Computed values

- cubic Ac$_2$BiAs (No. 227): r²SCAN+rVV10 formation energy -1.51 eV/atom
- hexagonal ZrO$_2$ (No. 194): PBE formation energy -2.85 eV/atom [experiment: ZrO2 (phase not stated): formation enthalpy -1101.3 kJ/mol (298 K)]
- monoclinic CdS$_2$O$_7$ (No. 14): r²SCAN formation energy -1.41 eV/atom
- rhombohedral Na$_7$Fe$_6$O$_{13}$ (No. 148): r²SCAN+U formation energy -1.65 eV/atom